With DFT (r2SCAN), we obtain for La6BiAsO12 (R-3) a highest Γ-point phonon frequency of the simulation cell of 497.4 cm^-1. Calculations on BaCdSnO4 (No. 26) with DFT (r2SCAN) yield a highest Γ-point phonon frequency of the simulation cell of 587.1 cm^-1 and an alloy formation enthalpy from the Pbam parent compounds Ba2SnO4 and Cd2SnO4 of 26.11 meV per atom. With DFT (r2SCAN), we obtain for Li3SbSe2S2 (No. 42) a highest Γ-point phonon frequency of the simulation cell of 387.3 cm^-1 and an alloy formation enthalpy from the I-42m parent compounds Li3SbS4 and Li3SbSe4 of 3.177 meV per atom. Calculations on Cu2InAlSe4 (I-4) with DFT-PBEsol yield a highest Γ-point phonon frequency of the simulation cell of 337.6 cm^-1. Calculations on Na2InI3 (No. 71) with DFT-PBEsol (remark: doubtful: it relaxed to a cell whose proportions differ from the given one's by over 8%) yield a highest Γ-point phonon frequency of the simulation cell of 145.2 cm^-1. With DFT (r2SCAN), we obtain for Li2ZrGeN2O2 (No. 25) a highest Γ-point phonon frequency of the simulation cell of 703.9 cm^-1. Calculations on MnHgCl2 (C2/m) (+1.6% biaxial strain in the (010) plane) with DFT-PBEsol yield a highest Γ-point phonon frequency of the simulation cell of 258.2 cm^-1, a max. atomic spin moment ms of 4.398 Bohr magnetons, an energy relative to the unstrained structure of 0.974 meV per atom and a mean in-plane stress (negative in compression) of 0.366 GPa. With DFT-PBEsol, we obtain for YbAgSb (F-43m) a highest Γ-point phonon frequency of the simulation cell of 149.5 cm^-1. Calculations on Sr2TlInCl6 (No. 146) with DFT (r2SCAN) yield a highest Γ-point phonon frequency of the simulation cell of 233.1 cm^-1. Calculations on HfTiO4 (I41/amd) with DFT-PBEsol yield a highest Γ-point phonon frequency of the simulation cell of 915.6 cm^-1. With r²SCAN+D4, we obtain for Sb4O4SeS (No. 6) a highest Γ-point phonon frequency of the simulation cell of 633.8 cm^-1. With r²SCAN+D4, we obtain for NH4Cl phase III a highest Γ-point phonon frequency of the simulation cell of 3215 cm^-1. Calculations on Mg2CdSe3 (No. 36) with DFT (r2SCAN) yield a highest Γ-point phonon frequency of the simulation cell of 288.3 cm^-1 and an alloy formation enthalpy from the P63mc parent compounds CdSe and MgSe of 1.074 meV per atom. With DFT-PBEsol, we obtain for ordered Al0.25Ga0.75N (No. 38) a highest Γ-point phonon frequency of the simulation cell of 745.6 cm^-1 and an alloy formation enthalpy from the P42/mnm parent compounds GaN and AlN of 5.071 meV per atom. Calculations on MgHg2ZnO4 (No. 8) with DFT (r2SCAN) yield a highest Γ-point phonon frequency of the simulation cell of 558.8 cm^-1. With DFT (r2SCAN), we obtain for CsZnInBr5Cl (No. 1) a highest Γ-point phonon frequency of the simulation cell of 241.7 cm^-1 and an alloy formation enthalpy from the P312 parent compounds CsZnInCl6 and CsZnInBr6 of -0.271 meV per atom. Calculations on ordered Cd0.5Hg0.5S (No. 122) with Stillinger-Weber (force field) yield a highest Γ-point phonon frequency of the simulation cell of 366.7 cm^-1. Calculations on AgAuAl2S4 (No. 82) with N12 yield a highest Γ-point phonon frequency of the simulation cell of 445.9 cm^-1. With SevenNet-l3i5 (machine-learned potential), we obtain for Cs2AsNO6 (No. 25) a highest Γ-point phonon frequency of the simulation cell of 1317 cm^-1. Calculations on SrTe2O6 (No. 146) with HSE06+D3 yield a highest Γ-point phonon frequency of the simulation cell of 740.0 cm^-1. With DFT (r2SCAN), we obtain for Ta2O5 (No. 59) (under biaxial strain of +3% in the (001) plane) a highest Γ-point phonon frequency of the simulation cell of 890.7 cm^-1, an energy relative to the unstrained structure of 39.46 meV per atom and a mean in-plane stress (negative in compression) of 14.71 GPa. With DFT (LDA), we obtain for In2AlGaPAs3 (Cm) a highest Γ-point phonon frequency of the simulation cell of 390.2 cm^-1. With SevenNet-l3i5 (machine-learned potential), we obtain for FeO (Cmc21) (on the lattice of MnO) (remark: doubtful: it relaxed to a cell whose proportions differ from the given one's by over 8%) a highest Γ-point phonon frequency of the simulation cell of 431.5 cm^-1. With DFT (r2SCAN), we obtain for wurtzite GaN a highest Γ-point phonon frequency of the simulation cell of 696.7 cm^-1. With hybrid DFT (HSE06), we obtain for Cd4Hg2Se2Te3S (C2) a highest Γ-point phonon frequency of the simulation cell of 249.9 cm^-1 and an alloy formation enthalpy from the Imm2 parent compounds Cd2HgSeTe2 and Cd2HgSeS2 of 17.04 meV per atom. With DFT (r2SCAN), we obtain for K2AuBrCl3 (Amm2) a highest Γ-point phonon frequency of the simulation cell of 262.4 cm^-1 and an alloy formation enthalpy from the P4/mmm parent compounds K2AuBr4 and K2AuCl4 of -0.022 meV per atom. Calculations on ordered GaP0.8Sb0.2 (No. 8) with hybrid DFT (HSE06) yield a highest Γ-point phonon frequency of the simulation cell of 381.0 cm^-1. With optB88-vdW, we obtain for Cu3Au3As2 (Fmmm) a highest Γ-point phonon frequency of the simulation cell of 336.2 cm^-1. Calculations on ZnBr2 (No. 137) with PBEsol+D3(BJ) yield a highest Γ-point phonon frequency of the simulation cell of 281.9 cm^-1. With DFT (LDA), we obtain for CaBi2SO3 (No. 8) a highest Γ-point phonon frequency of the simulation cell of 469.6 cm^-1. Calculations on HfSe5 (No. 63) with r²SCAN+D3(BJ) yield a highest Γ-point phonon frequency of the simulation cell of 299.4 cm^-1. Calculations on C2BiSbO6 (No. 160) with HSE06+D3 yield a highest Γ-point phonon frequency of the simulation cell of 1551 cm^-1.